DFT results

Hf(NMe2)4 adsorbed on fluorinated rutile TiO2(110), with 5.2 terminal F and 5.2 bridging F per nm², adsorbed as the whole molecule, 0.87 per square nanometre; rev-vdW-DF2//r2SCAN+rVV10 (remark: not checked against measurements; the gap nearly closes, so it's sensitive to the cell and method; depends on the slab's thickness; the surface is metastable, as it has a lower form; at best metastable, as a reacted form is lower in r2SCAN+rVV10); adsorption energy (negative if bound): -2.37 eV
Mo (110), bare, reaction Hhfac → hfac* + H* (by O-H scission; Hhfac = hexafluoroacetylacetone (enol)), lateral cell area: 1.12 nm²; optB88-vdW//r2SCAN+rVV10 (remark: not checked against measurements); reaction energy (from the separated reactants to the adsorbed products, with the surface annealed): -4.53 eV
a-GaZnO (Ga:Zn = 1:1), Ga atom (neighbours O at 1.81, 1.84, 1.85 and 1.86 Å; nearest metal Ga at 3.05 Å; 4.64 Å from the defect) at an O vacancy (charge +1; the missing O was bonded to 2 Ga and 1 Zn; nearest metals Zn at 1.5 Å, Ga at 1.8 Å, Ga at 3.0 Å, Ga at 3.1 Å and Ga at 3.3 Å); LAK on r2SCAN geometries (remark: not checked against measurements; a learned potential made the glass; the isotropic part lacks core polarization; this form is never the stable one in HSE06); isotropic ⁶⁹Ga hyperfine coupling: 23.1 MHz; principal ⁶⁹Ga hyperfine value (smallest in size): 21.6 MHz; principal ⁶⁹Ga hyperfine value (middle in size): 21.9 MHz; principal ⁶⁹Ga hyperfine value (largest in size): 25.7 MHz
(101) surface of α-cristobalite SiO<sub>2</sub> with a single-silanol density of 4.9 nm⁻², surface O atom (bonded to Si, and to Al of the adsorbate; level with the adsorbate-free surface's top heavy atom) beside reacted Al(NMe2)3 (turned into C6H19AlN3 (with H from the slab, on O)), θ = 0.61 nm⁻²; r2SCAN+rVV10 (remark: other products may be lower); bond length O-Si: 1.58 Å; bond length O-Al (to the adsorbate): 1.72 Å
RuAl (CsCl prototype), Σ3 (112)[1-10] symmetric tilt grain boundary, Si on Al site, Γ = 1/0.87 atoms/nm²; RPBE (remark: not checked against measurements); Rice-Wang change in the work of separation per solute atom (negative if embrittling) (solute at its most stable site on either fracture surface): -0.23 eV
beta-trisilicon tetranitride, Cd replacing Si, total magnetic moment 1 μB for q = -1 and 0 μB for q = -2; HISS (remark: such values missed their lab check); vertical emission energy if radiative (electron capture at charge -1): 3.70 eV; vertical photoionization energy (electron release from charge -2): 5.58 eV; vertical emission energy if radiative (hole capture at charge -2): 1.04 eV; vertical photoionization energy (hole release from charge -1): 2.92 eV
indium gallium zinc oxide (InGaZnO<sub>4</sub>) [P2/m], P replacing O, ordered-cation cell, O site, neighbours 2 Ga + 2 Zn, d<sub>avg</sub> = 2.03 Å, M = 1 μB (q = 0), M = 0 μB (q = -1), metastable at q = -1; DD-r2SCAN (remark: one charge is never the lowest (negative U); such barriers missed their lab check, and real ones can be far lower); classical capture barrier from the configuration-coordinate curves (electron capture at charge 0): 0.00 eV; Marcus capture barrier (electron capture at charge 0): 0.00 eV; classical capture barrier from the configuration-coordinate curves (hole capture at charge -1): 1.69 eV; Marcus capture barrier (hole capture at charge -1): 1.02 eV
a-GaZnO (Ga:Zn = 2:1), Ga atom (with a share of the trapped electrons; neighbours O at 1.89 and 1.90 Å; H at 1.58 Å; nearest metal Ga at 2.40 Å; 1.3 Å from the defect) at an O vacancy holding one H (charge -1; as H on metal; the missing O was bonded to 2 Ga and 1 Zn; nearest metals Ga at 1.3 Å, Ga at 2.0 Å, Zn at 2.1 Å, Ga at 3.1 Å and Ga at 3.3 Å); r2SCAN ΔSCF (remark: not checked against measurements; a learned potential made the glass; metals trap two of the electrons, and in HSE06 such forms are almost never as stable as charge +1; without the cell's charged background, about 0.2 eV higher per unit of positive charge); core-level Ga 2p binding-energy shift (relative to its element's mean in the defect-free film): -0.35 eV
wurtzite Al<sub>0.75</sub>Sc<sub>0.25</sub>N with Zn on 18.8% of the cation sites and compensating vacancies on 6.25% of the N sites, fully relaxed, one Al<sub>27</sub>Sc<sub>12</sub>Zn<sub>9</sub>N<sub>45</sub> SQS, uniform switching through the layered hexagonal (P6_3/mmc) structure; HSE06 on r2SCAN+rVV10 geometries; calculated band gap (at the transition state): 1.65 eV
amorphous Si<sub>2</sub>N<sub>2</sub>O with surface coverages of 1.7 nm⁻² for NH<sub>2</sub>, 3.4 nm⁻² for OH and 3.4 nm⁻² for NH, reaction N-H* + Si2H6 → N-SiH2(SiH3)* + H2, lateral cell area: 1.18 nm²; ωB97M-V//r2SCAN+rVV10 (remark: r2SCAN+rVV10 missed its lab check on barriers; its edge-sharing tetrahedra may be unusually reactive; one patch of a glass that a learned potential made; the slab has a lower form); activation barrier (from the adsorbed state): 1.70 eV; transition-state energy (relative to the separated reactants): 1.15 eV
amorphous sp²-bonded BN, reaction B-N + NH3 → B-NH2 + H-N of one molecule with one B-N bond, at one 1.51 Å bond picked for a low transition state and for a low product, with the attacked B bonded to 3 N, and the leaving N to 3 B at angles of 105° and 135° to the bond; PBE0-D3(BJ) on r2SCAN+rVV10 geometries (remark: the glass is a bond-switching model; the molecule is no longer intact at the start); calculated gap of the cell at Γ (with the molecule beside it, before it reacts): 4.13 eV
polar Pca2₁ orthorhombic Hf<sub>0.5</sub>Zr<sub>0.5</sub>O<sub>2</sub>, biaxially strained (-3%) (111) film, single Hf<sub>16</sub>Zr<sub>16</sub>O<sub>64</sub> SQS, coherent polarization reversal by exchange of the polar and nonpolar spacer layers; GGA-PBEsol (remark: not checked against measurements); switching barrier: 29.6 meV per formula unit; spontaneous polarization (half the charge switched along c): 59.7 μC/cm²
hydroxylated monoclinic-phase ZrO<sub>2</sub> (001), bridging OH site density 7.5 per nm², reaction O-HfCl3* + H2O → O-HfCl2(OH)* + HCl (co-reactant's ligand exchange; following O-H* + HfCl4 → O-HfCl3* + HCl; the grafted Hf is bonded to two O and one OH of the surface), 1.07 nm² slab cell; ωB97M-V//r2SCAN+rVV10 (remark: not checked against measurements); adsorption energy before reaction (negative if bound): -1.27 eV
*CCCHCCHO + *O → *CCCHCCO + *OH on Cu(111); r2SCAN+rVV10//rev-vdW-DF2 (remark: the same calculation in rev-vdW-DF2 missed its lab check); activation barrier from the separately adsorbed reactants: 1.31 eV
amorphous WO3 with 4.1 OH per nm² (a model of tungsten's native oxide), bis(ethylcyclopentadienyl)ruthenium adsorbed on a full inhibitor layer of acetic acid (bound by AcOH + OH* → C2H3O2* + H2O; 3.4 per nm²), less one molecule per cell,, 1.46 nm² cell; transition-state theory on optB88-vdW//r2SCAN+rVV10 (remark: not checked against measurements; its electronic state is in doubt; one patch of a glass that a learned potential made; with estimated vibrations); Arrhenius activation energy of molecular desorption (250 °C): 1.16 eV; log10 of the rate constant of molecular desorption in s⁻¹ (150 °C): 4.4; log10 of the rate constant of molecular desorption in s⁻¹ (250 °C): 7.1; log10 of the rate constant of molecular desorption in s⁻¹ (350 °C): 8.8
H-covered Si(111) with one adatom bound to each topmost Si, etch step (*Si)GeBr3 + HF(g) + H2O(g) → *SiH + GeBr3F(g) + H2O(g) (HF breaking the last Ge-Si back bond, with H2O as the proton's relay), periodic slab with a lateral area of 1.15 nm²; transition-state theory on HSE06-D3(BJ)//r2SCAN+rVV10 (remark: r2SCAN+rVV10 missed its lab check on barriers); log10 of the rate constant of crossing the barrier in s⁻¹ (from the adsorbed state, 25 °C): -38.4; log10 of the rate constant of crossing the barrier in s⁻¹ (from the adsorbed state, 250 °C): -17.3; log10 of the rate constant of crossing the barrier in s⁻¹ (from the adsorbed state, 600 °C): -6.0